Simulation summary

Ta(SH)$_{5}$(g) dissociating to Ta(SH)$_{4}$(g) and SH(g)
functional: ωB97M-V//ωB97X-D3(BJ)
remark: not checked against measurements
bond strength (BDE, 0 K): 2.43 eV